Simulation summary

Task: estimate the LAK on r²SCAN geometries result for an O atom (neighbours Ga at 1.87 Å (which has 4 O), Ga at 1.93 Å (4 O), In at 2.13 Å (6 O); 1.46 Å from the defect) at an O vacancy (charge +2; the missing O was bonded to 1 In and 2 Ga; nearest metals Ga at 1.7 Å, In at 2.4 Å, Ga at 2.9 Å, Ga at 3.0 Å and In at 3.4 Å) in amorphous 3:2:1 indium-gallium-zinc oxide (remark: such values missed their lab check; a learned potential made the glass; includes a lasting rearrangement of the glass).
Answer: ¹⁷O quadrupolar coupling constant C_Q 6.18 MHz and η_Q 0.54

Q: What does HSE06 on r²SCAN geometries give for an O atom (bonded to 4 In; 3.19 Å from the defect) at interstitial H (charge +1; as a hydroxyl; nearest metals In at 2.3 Å, Ga at 2.4 Å, Ga at 2.7 Å, In at 3.0 Å and In at 3.2 Å) in a-InGaO (In:Ga = 2:1) (remark: such values missed their lab check; a learned potential made the glass)?
A: The ¹⁷O quadrupolar coupling constant C_Q is -3.06 MHz.